Simulation summary

Calculations on Cu<sub>3</sub>NaS<sub>2</sub> [Fd-3m] with DFT-r2SCAN yield a ΔE<sub>f</sub> of -0.49 eV/atom. Calculations on Bi<sub>3</sub>Ac<sub>2</sub>LaTe<sub>2</sub> [I4/mmm] with DFT-r2SCAN yield a ΔE<sub>f</sub> of -1.36 eV/atom. Calculations on Ni<sub>2</sub>Ca<sub>6</sub>Si [P-3m1] with DFT-r2SCAN yield an energy width ΔE of the transparent range above the lowest plasmon resonance of 0.00 eV, a spectral width of the hyperbolic region of 0.00 eV, a C* of 17, a L* of 84, a color coordinate a* of 1 and a b* of 17. With r2SCAN+rVV10, we obtain for Na<sub>2</sub>SiTe<sub>4</sub> [P-1] a compression modulus of 12 GPa. With DFT-r2SCAN, we obtain for PbAl2S4 [Cccm] a ΔE<sub>f</sub> of -1.12 eV/atom. Calculations on MnLi<sub>2</sub>Br<sub>4</sub> [Cmmm] with r2SCAN+U+rVV10 yield an electron band mass of 1.89 m0. With r2SCAN+rVV10, we obtain for CsHg2ScCl6 [Cm] a ΔE<sub>f</sub> of -1.79 eV/atom. Calculations on TlCl [Pm-3m] with r2SCAN+rVV10 yield a mass per unit volume of 7.29 g/cm3, an E<sub>hull</sub> (compound itself excluded from the hull) of -215 meV per atom and a cohesive energy per atom of 3.05 eV/atom. In experiments on TlCl (Pm-3m), the density is 7 g/cm³ (cubic, 293 K) and the cohesive energy is 2.6 eV per atom. With r2SCAN, from the optical spectrum, we obtain for LiGeSb [F-43m] a free-carrier plasma energy of 3.28 eV. Calculations on Pb<sub>7</sub>Tl<sub>2</sub>Ca<sub>3</sub>H<sub>4</sub> [P4/mmm] with r2SCAN+rVV10 yield a ΔE<sub>f</sub> of -0.31 eV/atom. Calculations on AlSrSiH [P-3m1] with HSE06+D3 yield a calculated minimum direct band gap of 0.69 eV and a mass per unit volume of 3.27 g/cm3. Calculations on LiMgBN2 [I-4m2] with DFT-HSE06 yield a calculated VBM–CBM gap of 3.82 eV. With r2SCAN with spin-orbit coupling, we obtain for AgBa<sub>2</sub>LiH<sub>6</sub> [P4/mmm] a r2SCAN+SOC band gap of 0.65 eV. Calculations on AuCN [P6mm] with rev-vdW-DF2 yield a magnetic moment per atom of 0.00 μB per atom. With DFT-r2SCAN, we obtain for Hg<sub>3</sub>Yb [P6<sub>3</sub>/mmc] a volume per atom of 23.9 Å3/atom. With DFT-r2SCAN, we obtain for HfNiP [P-6m2] a ΔE<sub>f</sub> of -1.16 eV/atom.